Calculated properties

Crystal; Symmetry; System; Theory; Remark; Result
BaZrGeO₅ (110); C2/c; outermost layer O, subsurface Ba; r2SCAN meta-GGA; -; E_surf 0.97 J/m²
BeZnSi₂As₄ (001); I4̄; outermost layer half a layer of ZnSi, subsurface 2 As, from the bulk band edges; r2SCAN meta-GGA; -; ionisation energy 4.71 eV
zinc-blende MgTe; -; Mgᵢ center; r²SCAN+rVV10 with HSE06 band edges; further charges may be stable; "number of unpaired electrons in the +2 charge state 0.00; number of unpaired electrons in the +1 charge state 1; number of unpaired electrons in the 0 charge state 0.00"
SnTe₃O₈; Ia3̄; Cl_O center, Wyckoff position 48e (0.07, 0.14, 0.6), at the chemical potential limit most favorable to the defect; r²SCAN with HSE06 band edges; -; "formation energy at the VBM for charge state +1 -1.00 eV; formation energy at the VBM for charge state 0 2.34 eV; formation energy at the VBM for charge state -1 5.43 eV"
SnS₂O₆F₂ (010); P2₁/c; outermost layer 2 O, subsurface S, OF and OF; r²SCAN+rVV10; -; "energy of occupied surface states above the valence band maximum 0.40 eV; unoccupied surface-state position below the conduction band edge 0.32 eV; direction-averaged surface stress (tensile positive) 0.2 N/m"
Sr₃Ga₂As₄ (101̄); C2/c; outermost layer Ga, subsurface As, from the bulk band edges; HSE06 hybrid DFT; -; electron affinity (EA) 2.42 eV
NiIrO4; Cmmm; (110) surface, ending in Ni over O and, on the other side, ending in O over O and Ir; r2SCAN meta-GGA; -; "mean E_surf 1.84 J/m²; average isotropic surface stress (positive = tensile) -1.2 N/m"
alumotantite (AlTaO₄); -; Al_Ta center; r²SCAN with HSE06 band edges; further charges may be stable; emission linewidth at 300 K for electron capture by the -1 charge state 0.74 eV
Mn₀.₂₁₄Mg₀.₇₈₆V₂O₆; C2/m; random-alloy phase; r²SCAN+U; -; E_form -2.49 eV atom⁻¹
Ca₃Pd₂Ag (001); P4/mmm; outermost layer half a layer of Ag, subsurface Ca; r2SCAN meta-GGA; -; vacuum work function 3.75 eV
Mg₃NF₃ (210); Pm3̄m; outermost layer Mg₂NF, subsurface MgF₂, from the bulk band edges; HSE06 hybrid DFT; -; electron affinity (EA) 0.40 eV
MnPd5; P-62m; (10-11) surface, ending in half a plane of Mn over Pd; r2SCAN meta-GGA; -; direction-averaged surface stress (tensile positive) 1.4 N/m
BaCu₂S₂ (101); I4/mmm; outermost layer half a layer of Ba, subsurface Cu, from the bulk band edges; r2SCAN meta-GGA; -; electron affinity (EA) 1.71 eV
TlCuThSe₃; Cmcm; Nb_Th center; r²SCAN+rVV10 with HSE06 band edges; -; "number of unpaired electrons in the +1 charge state 0.00; number of unpaired electrons in the 0 charge state 1; number of unpaired electrons in the -1 charge state 2; number of unpaired electrons in the -2 charge state 3"
half-Heusler ZrPtSn (100); -; outermost layer Pt, subsurface ZrSn; r2SCAN meta-GGA; -; vacuum work function 4.23 eV
D019 Mn₃Ga; -; pair of Ga_Mn and Mn_Ga antisite defects, charge: 0; r2SCAN meta-GGA; -; formation energy of a close antisite pair 0.54 eV
Pd₅B₂; C2/c; pair of B_Pd and Pd_B antisite defects, charge: 0; r2SCAN meta-GGA; -; formation energy of a close antisite pair 5.69 eV
Ga₄SbAs₃ (210); P4̄3m; outermost layer half a layer of Ga, subsurface SbAs; r²SCAN+rVV10; -; vacuum work function 4.11 eV
Zr₅Ge₃ (101̄1); P6₃/mcm; outermost layer half a layer of Zr, subsurface Ge; r2SCAN meta-GGA; -; vacuum work function 3.43 eV
Sr2Zr3O8; C2/m; Zr on Sr's site; r²SCAN with HSE06 band edges; further charges may be stable; FWHM at 300 K of the luminescence from hole capture by a centre of charge +1 0.65 eV
CuMg₃O₄ (210); Pm3̄m; outermost layer half a layer of Mg₂O₂, subsurface CuMgO₂; r2SCAN meta-GGA; -; "mean E_surf 1.71 J/m²; average isotropic surface stress (positive = tensile) 2.4 N/m"
parawollastonite (CaSiO3); P21/c; P on Si's site, site 4e at 0.23 0.16 0.91, in the growth that favours it most; r²SCAN with HSE06 band edges; -; defect formation energy with EF halfway between the VBM and CBM 0.16 eV
LaCuTeSe (011); P2₁/c; outermost layer Cu, subsurface Te; r²SCAN+rVV10; -; E_surf 0.67 J/m²
GeTe; Pnma; -; r²SCAN+rVV10; -; "exfoliation energy (E_exf) 24.5 meV/Å²; energy per atom required to isolate a layer from the bulk 117 meV/atom; ionisation energy of the monolayer 4.26 eV"